{"compound": "clean Si-Co-Si trilayer-terminated CoSi2(111)", "system": "surface Si atom (bonded to 3 Co and 3 Si, and to N of the adsorbate; 0.1 Å below the adsorbate-free surface's top heavy atom) beside intact adsorbed benzotriazole, at a coverage of 0.91/nm²", "method": "r2SCAN+rVV10", "min. Si-Co bond distance [Å]": 2.20, "longest Si-Co bond distance [Å]": 2.38, "d_min(Si–Si) [Å]": 2.48, "maximum bond distance r_max(Si–Si) [Å]": 2.59, "silicon–nitrogen bond distance to the adsorbate [Å]": 1.86}